Simulation summary

amorphous Hf82Sc13Mg5 oxide
functional: r2SCAN+rVV10
remark: a learned potential made the glass
optical dielectric constant: 4.36
static dielectric constant ε_0: 20.7

non-crystalline Al19.4Ti17.2O63.4
functional: r2SCAN+rVV10
remark: a learned potential made the glass
optical dielectric constant: 4.05
static dielectric constant ε_0: 16.3